With MACE-MPA-0 (machine-learned potential), we obtain for ordered In0.5Ga1.5Ge2O7 [R-3m] a V/N of 10.2 Å³ per atom.
Calculations on ordered Sr0.75Ca0.25Se [Pm-3m] with PBEsol yield a V/N of 28.7 Å³ per atom.